Q: What does DD-PBE0 on HSE06 geometries give for O_{i}–Ti_{Hf} in monoclinic hafnium oxide (charge -1, spin 1/2, about C1 symmetry, nucleus: Hf with 8 O at 2.06 to 2.31 Å, 2.18 Å from the atom with the most spin) (remark: this charge is never the stable one; the isotropic part lacks core polarization)?
A: The Hf-177 isotropic HFCC is -19.9 MHz and the dipolar ¹⁷⁷Hf hyperfine coupling constant T (A∥ = a_iso + 2T) is -0.69 MHz.